OH-terminated β-Ga<sub>2</sub>O<sub>3</sub>(010) with 5.8 terminal and 5.8 bridging hydroxyls per nm², surface Ga atom (bonded to 5 O, and to F of the adsorbate; 1.9 Å below the adsorbate-free surface's top heavy atom; Ga-O 1.88 to 2.12 Å, Ga-adsorbate F 2.06 Å) beside intact adsorbed MoF6, coverage = 0.73/nm2 by HSE06 ΔSCF on r²SCAN+rVV10 geometries (remark: its lab check passed, but had no case like this; at best metastable, as a reacted form is lower; a bond of the surface opens) → core-level Ga 2p3/2 binding-energy shift (relative to the substrate's own line) 0.61 eV